Simulation summary

Calculations on hexagonal titanium(0001) on top of pyrite-type palladium diarsenide (100) with r2SCAN+rVV10 yield an interface separation energy of 3.71 J m⁻², a shortest distance across the interface of 2.43 Å and a contact potential difference of -0.377 eV.
With r2SCAN+rVV10, we obtain for P42/nmc ZrO2(100) on P21/m ZrS3(001), fit 2 an interface separation energy of 0.429 J m⁻², a shortest distance across the interface of 2.98 Å and an interface dipole Δ of 0.329 eV.
Calculations on R-3m RbTmS2(10-11) on Fm-3m PrN(100) with r2SCAN+rVV10 yield an interface separation energy of 0.323 J m⁻², a shortest distance across the interface of 3.04 Å and an interface dipole Δ of -1.12 eV.
With r2SCAN+rVV10, we obtain for cubic YAG(110) on top of tetragonal strontium disulfide (112) an interface separation energy of 1.58 J m⁻², a shortest distance across the interface of 2.29 Å and an interface dipole Δ of -0.869 eV.
Calculations on Fd-3m YNi2(111) on R-3c Cr2O3(0001) with r2SCAN+rVV10 (remark: this method failed a lab check: work of separation) yield an interface separation energy of 3.35 J m⁻².
Calculations on Pm-3m SrMg(110) on Pm-3m SrTl(110) with r2SCAN+rVV10 yield an interface separation energy of 1.22 J m⁻², a shortest distance across the interface of 3.42 Å and a contact potential difference of -0.211 eV.
With r2SCAN+rVV10, we obtain for trigonal zirconium disulfide (0001) on top of hexagonal molybdenum ditelluride (0001), coincidence cell 2 an interface separation energy of 0.307 J m⁻², a shortest distance across the interface of 3.53 Å and an interface dipole Δ of 0.802 eV.
Calculations on hexagonal niobium nitride (10-10) on top of m-LaVO4(011) with r2SCAN+rVV10 (remark: this method failed a lab check: work of separation) yield an interface separation energy of 0.588 J m⁻².
With r2SCAN+rVV10, we obtain for Fm-3m Ag(100) on Fm-3m TaN(100), fit 2 an interface separation energy of 1.72 J m⁻², a shortest distance across the interface of 2.45 Å and a contact potential difference of 1.24 eV.
Calculations on rhombohedral Bi2Te2S(0001) on top of hafnium oxide (010) [Pbca] with r2SCAN+rVV10 yield an interface separation energy of 0.384 J m⁻², a shortest distance across the interface of 2.95 Å and an interface dipole Δ of -0.596 eV.
With r2SCAN+rVV10, we obtain for hexagonal rhenium(10-10) on top of monoclinic strontium metaniobate (101) (remark: this method failed a lab check: work of separation) an interface separation energy of 1.65 J m⁻².
Calculations on R-3c AlF3(01-12) on P2/c NiWO4(010) with r2SCAN+rVV10 yield an interface separation energy of 0.694 J m⁻², a shortest distance across the interface of 2.01 Å and an interface dipole Δ of 0.168 eV.